Simulation summary

[HSE06@PBE] OsAl2 (space group I4/mmm): calculated direct gap Eg,dir = 2.002 eV
[GGA-PBE] B₄C₃ (space group R3̄m): calculated E_gap = 0.87 eV